Computed values

hafnium–mercury neutral-atom pair in isolation, lowest state found, E(AB) − E(A) − E(B) by scalar-relativistic CCSD(T) (remark: not checked against measurements; lacks spin-orbit coupling, which matters here) => energy relative to the separated atoms at R = 1.1 Å 198.5 eV, energy relative to the separated atoms at R = 1.2 Å 127.9 eV, energy relative to the separated atoms at R = 1.3 Å 83.83 eV, energy relative to the separated atoms at R = 1.4 Å 55.75 eV, energy relative to the separated atoms at R = 1.5 Å 37.55 eV, energy relative to the separated atoms at R = 1.6 Å 25.59 eV